Simulation summary

Janus PtSSe, atomically thin sheet, 3 layers thick by PBE+D3(BJ) → average nearest-neighbor distance ⟨d$_{NN}$⟩ 2.447 Å, thickness d from the bottommost to the topmost atom 12.15 Å, mean layer spacing 4.807 Å
Pt$_{4}$SeS$_{7}$ [P3m1, trigonal], atomically thin sheet, number of layers: 1 by r2SCAN+D3(BJ) → average nearest-neighbor distance ⟨d$_{NN}$⟩ 2.393 Å, thickness d from the bottommost to the topmost atom 2.678 Å, a-axis length 7.088 Å
Fe$_{2}$Co$_{3}$Al [P4/mmm, tetragonal], (110) surface, 4.0 Å slab by DFT-PBE → average nearest-neighbor distance ⟨d$_{NN}$⟩ 2.369 Å, slab thickness d between the centres of the outermost atoms 2.410 Å, shortest interatomic distance 2.338 Å
Fe2P-type Pt$_{2}$Ge, (10$\bar{1}$0) surface, 11.7 Å slab by DFT-PBEsol → average nearest-neighbor distance ⟨d$_{NN}$⟩ 2.476 Å, slab thickness d between the centres of the outermost atoms 10.04 Å, shortest interatomic distance 2.366 Å
orthorhombic Ni$_{2}$Si, (100) surface, 7.5 Å slab by DFT-PBE → average nearest-neighbor distance ⟨d$_{NN}$⟩ 2.312 Å, slab thickness d between the centres of the outermost atoms 6.651 Å, shortest interatomic distance 2.270 Å
TiSSe [P3m1, trigonal], atomically thin sheet, 4 layers thick by PBE+D3(BJ) → average nearest-neighbor distance ⟨d$_{NN}$⟩ 2.451 Å, thickness d from the bottommost to the topmost atom 20.31 Å, mean layer spacing 5.770 Å
TaNbCN [R3m], (11-20) surface, 9.4 Å film by DFT-PBEsol → average nearest-neighbor distance ⟨d$_{NN}$⟩ 2.101 Å, slab thickness d between the centres of the outermost atoms 7.794 Å, shortest interatomic distance 2.031 Å
Zn$_{4}$S$_{3}$Se [Cm, monoclinic], (010) surface, 7.7 Å slab by DFT-PBEsol → average nearest-neighbor distance ⟨d$_{NN}$⟩ 2.283 Å, slab thickness d between the centres of the outermost atoms 6.407 Å, shortest interatomic distance 2.233 Å